With GFN1-xTB (tight binding), we obtain for Ge3Si11 (R3m) an electron effective mass of 0.34 m_e.